formula & system & theory & remark & result \\
\hline
chlorine-passivated silicon (111) surface & reaction GeCl2(g) + Cl* → GeCl3* (insertion in a surface bond) at a surface Si atom, 1.15 nm² cell & HSE06-D3(BJ)//r2SCAN+rVV10 & not checked against measurements & adsorption energy prior to reaction (negative values indicate binding) -0.39 eV; ΔE$_{rxn}$ (separated reactants → product) 0.30 eV \\
β-Si3N4(0001) with 6.0 NH2 and 6.0 NH per nm² & reaction N-AlMeCl* + NH3 → N-AlCl(NH2)* + CH4 (co-reactant's ligand exchange; following N-H* + AlMe2Cl → N-AlMeCl* + CH4; the grafted Al is bonded to one N and two NH2 of the surface), 1.50 nm² cell & ωB97M-V//r2SCAN+rVV10 & not checked against measurements & adsorption energy prior to reaction, negative for binding -0.39 eV; net reaction energy including product desorption, from separated reactants to separated products -0.94 eV; energy change from separated reactants to products still adsorbed on the surface -1.12 eV; E$_{des}$ of the gaseous product 0.18 eV \\
α-cristobalite SiO$_{2}$(101) terminated by 4.9 non-geminal single silanol groups per nm² & reaction O-H* + SiMe(OMe)3 → O-SiMe(OMe)2* + MeOH (first ligand exchange), 1.63 nm² cell & rev-vdW-DF2//r2SCAN+rVV10 & not checked against measurements & adsorption energy prior to reaction, negative for binding -0.97 eV; net reaction energy including product desorption, from separated reactants to separated products -0.64 eV; energy change from the separated reactants to the separated products, at the energetically preferred site found -0.76 eV; energy change from separated reactants to products still adsorbed on the surface -0.95 eV; E$_{des}$ of the gaseous product 0.31 eV \\
H-covered Si(001)-2×1 & reaction SnH4(g) + H* → SnH3* + H2(g) (exchange with a surface group; the two bonds swap partners) at a surface Ge atom next to Si, 2.36 nm² cell & RPBE//r2SCAN+rVV10 & not checked against measurements & adsorption energy prior to reaction, negative for binding 0.20 eV; net reaction energy including product desorption, from separated reactants to separated products -0.41 eV; energy change from separated reactants to products still adsorbed on the surface -0.26 eV; E$_{des}$ of the gaseous product -0.15 eV \\
clean AlN(0001)-(2×2) surface with Al adatoms & reaction H2(g) → H* + H* (dissociative adsorption; H goes to the Al rest atom and H to the Al adatom) at an adatom and the nearest rest atom (bare Al and bare Al), 1.00 nm² cell & RPBE//r2SCAN+rVV10 & not checked against measurements & adsorption energy prior to reaction (negative values indicate binding) -0.02 eV; ΔE$_{rxn}$ (separated reactants → product) -1.07 eV \\
hydroxylated MgO(111) (bridging OH coverage 13.1 nm⁻²) & reaction OH* + CF3COOH → O2CCF3* + H2O (surface group's replacement), 0.91 nm² cell & r2SCAN+rVV10 & not checked against measurements & adsorption energy prior to reaction, negative for binding -0.09 eV; net reaction energy including product desorption, from separated reactants to separated products -0.82 eV; energy change from separated reactants to products still adsorbed on the surface -1.33 eV; E$_{des}$ of the gaseous product 0.51 eV \\